Task: estimate the transition-state theory on r2SCAN+rVV10 result for the reaction [C8H17O3P]H* + Ru(EtCp)2 → [C8H17O3P]Ru(EtCp)* + EtCpH (Ru(EtCp)2 = bis(ethylcyclopentadienyl)ruthenium) at a full inhibitor layer of octylphosphonic acid (bound by OctPO3H2 + OH* → PC8H18O3* + H2O; 0.7 per nm²) on methylated amorphous SiO2 with 2.8 Si-CH3/nm² and 1.4 OH/nm² (model of SiOCH) (lateral cell area 1.45 nm², under 10 Pa of gas) (remark: not checked against measurements; one patch of a glass that a learned potential made; the separated products may be too high; the slab may have a lower form; with estimated vibrations).
Answer: Arrhenius desorption energy E_des of the gaseous product, T = 250 °C 1.68 eV, log10 of the prefactor of desorption of the gaseous product in s⁻¹ at 250 °C 19.2 and decadic logarithm of the rate constant for release of the gaseous product from the surface in s⁻¹ at 250 °C 3.1

Task: estimate the r2SCAN + transition-state theory result for an O vacancy in amorphous InGaZnO4 (cooled at 3 K/ps) (168-atom sample no. 6) (remark: a learned potential made the glass; not checked against measurements).
Answer: log D (base 10, D in cm²/s) for the +2 charge state at 100 °C -19.4, log D (base 10, D in cm²/s) for the +2 charge state at 200 °C -15.6, log D (base 10, D in cm²/s) for the +2 charge state at 300 °C -13.1 and log D (base 10, D in cm²/s) for the +2 charge state at 400 °C -11.4

Q: What does r2SCAN+rVV10 give for the band of the antisymmetric deformation of CH3 bonded to C (mixed with the antisymmetric deformation of CH3 bonded to N; scissor of CH2 bonded to C and N; 8 modes per cell) at the reacting site after the step Hf(NEtMe)4 → Hf(NEtMe)3* + NEtMe* on bare Si(100), with buckled dimers (p(2×2)) (1.2 nm² cell) (remark: not checked against measurements; this method's intensities are noisy on Si and Ge, and weak ones by twofold or more; the product may have lower forms)?
A: The infrared intensity per cell for polarization perpendicular to the surface is 4.9 km/mol.

Task: estimate the r2SCAN+rVV10//rev-vdW-DF2 result for Ru(10-11) slab with a CH2CHCHCH2 adsorbate layer (slab cell with a surface area of 0.93 nm²).
Answer: average E_ads at 1.1 adsorbates/nm², negative for exothermic adsorption -3.19 eV, average E_ads at 2.2 adsorbates/nm², negative for exothermic adsorption -3.07 eV, average E_ads at 3.2 adsorbates/nm², negative for exothermic adsorption -2.84 eV and average E_ads at 4.3 adsorbates/nm², negative for exothermic adsorption -2.15 eV

Q: What does PBEsol give for the band of the bend of OH bonded to two Hf (the 2nd highest in wavenumber of 4 such; one mode per cell) at the reacting site after the step O-H* + Hf(OMe)4 → O-Hf(OMe)3* + MeOH on hydroxylated monoclinic HfO2(-111) slab carrying 2.3 bridging and 2.3 terminal OH groups per square nanometer (1.3 nm² per periodic cell) (remark: not checked against measurements; the product may have lower forms)?
A: The infrared intensity per cell for polarization perpendicular to the surface is 0.5 km/mol.

Q: What does PBE0-D3(BJ) give for the gas-phase reaction Rh(hfac)(CO)2 + H2 → RhH(CO)2 + Hhfac (hfac: hexafluoroacetylacetonato) (remark: not checked against measurements)?
A: The molar enthalpy of reaction, Δ_rH_m, at 298 K is 150.9 kJ/mol and the reaction entropy at a temperature of 298 K and a pressure of 1 bar is 92 J/(mol K).

Q: What does r2SCAN+rVV10//rev-vdW-DF2 give for the reaction AlCl* → Al* + Cl* on Mo(111) (remark: the same calculation in rev-vdW-DF2 missed its lab check)?
A: The intrinsic activation energy of the surface step, from the adsorbed reactant is 0.15 eV and the transition-state energy referenced to the vapor-phase reactant is -3.99 eV.

Q: What does r2SCAN+rVV10 give for a surface Ga atom (bonded to 3 O, and to Cl of the adsorbate; 0.1 Å above the adsorbate-free surface's top heavy atom; one of 2 alike) beside the adsorbed product of the step HfCl4 → HfCl3* + Cl* on adsorbate-free β-Ga2O3(010) (adsorbed at a surface density of 0.73 × 10¹⁴ per cm²) (remark: the surface is metastable, as it has a lower form; the product may have lower forms)?
A: The shortest Ga–O bond length is 1.75 Å, the longest Ga–O bond is 1.91 Å and the Ga(surface)-Cl(adsorbate) bond distance is 2.27 Å.